Q: What does DFT (r2SCAN) give for He trapped at a vacancy of Ni in Ni2Si (Pnma) (the lowest of the inequivalent Ni sites, He next to 5 Si and 8 Ni) (remark: not checked against measurements; includes the vacancy's move to another kind of site)?
A: The binding energy E_b between the vacancy and the He interstitial (zero-point vibrations omitted, positive if binding is favourable) is 2.94 eV and the vacancy trapping energy of interstitial helium with zero-point correction (positive when trapping is favorable) is 2.96 eV.

Q: What does a mean-field microkinetic model on RPBE//rev-vdW-DF2 (worse than guessing on published processes) give for thermal ALD of Mo5Si3 on Si-terminated Mo5Si3(110) using Mo(N(CH3)2)4 followed by SiHCl3 and then H2 (doses: 10 Pa for 2 s then 100 Pa for 10 s then 100 Pa for 10 s, with 5 s purges) (remark: this model missed its lab check; growth from the precursor alone may be false; the model has no sink for the precursor's carbon, so any that stays limits growth; some by-products' volatility is assumed; no growth of Mo5Si3; that may be false, as this functional puts deposition too far uphill)?
A: The net per-cycle Mo growth at 400 °C is 0.00 atoms/nm² and the net per-cycle Si growth at 400 °C is 0.071 atoms/nm².

Q: What does harmonic transition-state theory on rev-vdW-DF2 give for the reaction CH3CHCH2* → CH3CHCH* + H* on Ir(100) (remark: this method missed its lab check on barriers)?
A: The log10(k_f/s⁻¹) at 200 °C is 10.6, the log10(k_f/s⁻¹) at 300 °C is 11.0, the log10(k_f/s⁻¹) at 400 °C is 11.4, the log10 k_b (s⁻¹ per site, unit coverages) at 300 °C is 7.1 and the base-10 logarithm of the reactive sticking coefficient at 300 °C is 0.0.

Q: What does rev-vdW-DF2 give for an ordered monolayer of the carboxylic acid C13H26O2 (R-COOH → RCOO* + H*, R = dodecyl, H* on a surface anion) on bare La2O3(0001) in its hexagonal polymorph (4.99 molecules per square nanometre, with 2 in the computational cell) (remark: not checked against measurements; includes a rearrangement of the surface)?
A: The average reaction energy per adsorbate (uncoated surface and gas as reference, negative = favourable) is -2.45 eV and the ΔE_rxn per unit area (vs uncoated surface + gas, negative if exothermic) is -12.2 eV/nm².

Task: estimate the TASK result for an extra oxygen atom in an interstitial position near the SiO2/SiC(11-20) boundary (4H polytype) (on the a-SiO2 side, 0.8 Å from interface 1, bonds to Si: 2 at charge 0, 2 at charge -2) (remark: one site in one model; includes a wider rearrangement of the stack; its rebonding leaves an atom further out short of a bond; the defect moves or rebonds away from this site; not converged with the cell's size; its depth differs with its charge; the same calculation in HSE06 missed its lab check).
Answer: effective U for charge state -1 0.77 eV

Q: What does harmonic transition-state theory on r²SCAN+rVV10//rev-vdW-DF2 give for the reaction PtHF5* → PtF5* + H* on Pt(111) (remark: the same calculation in rev-vdW-DF2 missed its lab check on barriers; the path may rise further; only an estimate, as no saddle converged; further bonds break past the saddle)?
A: The log10(k_f/s⁻¹) at 200 °C is 2.0, the log10(k_f/s⁻¹) at 300 °C is 3.8, the log10(k_f/s⁻¹) at 400 °C is 5.1 and the log10 k_b (s⁻¹ per site, unit coverages) at 300 °C is 0.5.

Task: estimate the r²SCAN+rVV10 result for an NbOI2-type monolayer of NbOBr2 (at -1% biaxial strain, relaxed from a polar start) (remark: not checked against measurements).
Answer: 2D stress along the M–O chain axis (+ = tension) -1.27 N/m and 2D stress along the halogen-bridged axis, positive if tensile -0.80 N/m

Q: What does HISS give for an O vacancy in amorphous In-Sb oxide (In:Sb = 5:1) (Fermi level at the conduction band minimum, against ½O2) (remark: a learned potential made the glass; not checked against measurements)?
A: The SD of E_form over sites (charge state +2) is 0.70 eV.

Task: estimate the DFT-PBEsol result for a 5-atom Pd cluster on β-Si3N4(10-10) with 4.5 NH2 and 4.5 NH per nm² (unreacted with the surface) (remark: the same calculation in r2SCAN+rVV10 missed its lab check; the flat form isn't level).
Answer: energy difference between heaped or upright and flat-lying structures (former minus latter) -0.84 eV

Q: What does DFT (r2SCAN) give for SiGe (F-43m) with Be on 1.56% of the Ge sites (3.7×10²⁰ cm⁻³) (ordered alloy, periodic array of neutral dopants, at the undoped r2SCAN lattice, no spin-orbit coupling) (remark: not checked against measurements)?
A: The Fermi level position below the valence band maximum is 0.272 eV and the depth of E_F below the CB edge is 0.980 eV.

Task: estimate the DFT (r2SCAN) result for an O atom (bonded to 2 In and 2 Zn; 2.87 Å from the defect) at an O vacancy (charge 0; the missing O was bonded to 1 In and 3 Zn; nearest metals Zn at 1.7 Å, In at 2.4 Å, Zn at 2.4 Å, Zn at 2.7 Å and Zn at 3.0 Å) in a-InZnO (In:Zn = 1:2) (remark: such values missed their lab check; a learned potential made the glass).
Answer: ¹⁷O C_Q -1.75 MHz and electric field gradient asymmetry parameter 0.58

Q: What does DFT (r2SCAN) give for a Zn atom (bonded to 3 O and 1 H; to 4 O without the defect; 1.67 Å from the defect) at an O vacancy holding one H (charge -1; as H on metal; the missing O was bonded to 2 In and 2 Zn; nearest metals Zn at 2.1 Å, Zn at 2.2 Å, In at 2.5 Å, In at 2.5 Å and In at 3.2 Å) in a-InZnO (In:Zn = 2:1) (remark: such values missed their lab check; a learned potential made the glass; the structure isn't a minimum in HSE06; it may ionize in a larger cell; metals trap two of the electrons, and in HSE06 such forms are almost never as stable as charge +1; includes a lasting rearrangement of the glass)?
A: The ⁶⁷Zn quadrupole coupling constant (C_Q) is -15.9 MHz and the electric field gradient asymmetry parameter is 0.86.

Q: What does HSE06 ΔSCF on r²SCAN geometries give for a vacancy of Hf next to interstitial Li in monoclinic HfO2 (P21/c) (charge -1, atom: Li with 5 O at 1.94 to 2.30 Å, part of the defect) (remark: such values missed their lab check, which had only other elements)?
A: The Li 1s core-level shift with respect to Li_Hf in the -3 charge state is 0.54 eV.

Task: estimate the r²SCAN+rVV10 result for Y-doped tetragonal (P42/nmc) ZrO2 with Y on 12.5% of cation sites and compensating vacancies on 3.12% of O sites (epitaxially strained to the (001) plane of the polar phase at -2% biaxial strain, in its own lowest-energy orientation, single Zr28Y4O62 SQS).
Answer: ⟨Z*⟩ of Y 3.99 e, ⟨Z*⟩ of Zr 5.40 e and ⟨Z*⟩ of O -2.69 e

Q: What does HSE06//r²SCAN+rVV10 give for the removal of one surface atom as GaCl3(g) on initially bare a-InGaZnO4 with 3.4 HCl adsorbed per nm² (simulation cell with a 1.16 nm² cross-section parallel to the surface) (remark: not checked against measurements; a rebuilt layer, which a real surface needn't reach; an upper bound; one patch of a glass that a learned potential made)?
A: The ΔE_rem (minimum over sites found, any ligands supplied by the surface) is 4.81 eV.

Q: What does PBEsol (partly with r²SCAN force constants) + T-matrix give for the point defect La_{Ga} in beta-gallia (C2/m) (charge-neutral, on the Ga(oct) sublattice) (remark: not checked against measurements)?
A: The lowest resonant phonon-scattering frequency, sharp or broad, from the scattering phase shifts is 1.3 THz.

Task: estimate the r²SCAN+rVV10 result for the reaction Ge-Ge + H2O → Ge-OH + H-Ge of one molecule with one Ge-Ge bond in amorphous GeSe (at one 2.47 Å bond picked as typical, with the attacked Ge bonded to 2 Se and 2 Ge, and the leaving Ge to 2 Se and 2 Ge at angles of 91°, 102° and 151° to the bond, at the transition state) (remark: a learned potential made the glass).
Answer: Bader effective charge of the Ge being attacked 0.93 e, leaving Ge Bader charge 0.56 e, net atomic charge of the molecule's O from Bader analysis -1.20 e and Bader charge on the transferred H atom 0.20 e

Q: What does DFT (LDA) give for a bilayer of α-In2Se3-type In2S3 (fourfold side up) on α-In2Se3-type In2S3 (fourfold side down) in AbBcA AcBbA stacking (at -2% biaxial strain, sites lettered from the bottom, anions in capitals) (remark: not checked against measurements; a layer's own planes slip at some shifts, so it may keep its form only by symmetry)?
A: The total energy relative to the AbBcA BaCcB stacking is 74.83 meV per unit cell and the vertical distance between the nearest atomic planes of adjacent layers is 3.623 angstrom.

Q: What does r²SCAN+rVV10 on r²SCAN geometries give for one impact of a neutral 35 eV Ar atom on Mo(110) with 0.5 ML O in threefold hollows, (2×1) (normal impact, aimed 0.1 Å from the top Mo atom, perpendicular distances of the path 1.77 Å to O 1.1 Å above the top and 1.78 Å to O 1.1 Å above the top, slab temperature 0 K, at the largest force on the projectile) (remark: not checked against measurements; one trajectory, not a mean)?
A: The potential energy relative to the slab at rest and the projectile at infinity is 23.93 eV.

Task: estimate the B3LYP-D4/C-PCM result for the third transition state in the aqueous cleavage of the Si-Si bond of SiF2-Si on an edge of a ten-atom cage cut from silicon and capped with H, as on a (100) face (a cluster model of silicon) by HF2⁻ with NH4⁺ (3 further explicit waters, etchant at 1 mol/L, its parts already together, associative path; at this point: Si-O forms and H transfer).
Answer: Si–Si distance to the leaving group 5.868 angstrom and imag. freq. (abs. value) 715 cm⁻¹

Task: estimate the r²SCAN on HSE06 geometries result for the V_{N}-C_{N} associate in h-boron nitride (P63/mmc) (at the measured lattice, charge +1, spin 1/2, about Cs symmetry, nucleus: B with 2 N at 1.43 to 1.44 Å and 1 C at 1.51 Å, 1.51 Å from the atom with the most spin) (remark: in a test radical the isotropic part was over 25% off the all-electron value).
Answer: isotropic ¹¹B hyperfine coupling constant -21.9 MHz and A_dip(¹¹B) (A∥ = A_iso + 2A_dip) -1.55 MHz

Task: estimate the DFT (r2SCAN) result for the Si_{Ga}-Mn_{Ga} associate in wurtzite gallium(III) nitride (charge 0, Cs symmetry, local vibrational mode: the 8th highest of 8, in a phonon gap) (remark: its lab check passed, but had no case like this).
Answer: harmonic vibrational frequency 386 cm⁻¹ and wavenumber ν̃ in the harmonic approximation (Si-30 replacing Si-28 on the defect's Si site) 381 cm⁻¹

Q: What does r²SCAN+rVV10 give for NO on unpassivated, bare Al(111) (adsorbed as the whole molecule, 0.91 per square nanometre) (remark: this method missed its lab check; at best metastable, as a reacted form is lower in r2SCAN+rVV10)?
A: The ΔE_ads (negative means binding) is -2.90 eV.

Q: What does DD-PBE0 on HSE06 geometries give for the H_{i}-V_{In} associate in zincblende indium(III) phosphide (F-43m) (charge -1, spin 1/2, about Cs symmetry, nucleus: In with 4 P at 2.54 to 2.57 Å, 2.56 Å from the atom with the most spin, mean of 2 alike)?
A: The spin density integrated over the atom's Voronoi cell is 0.005 electrons.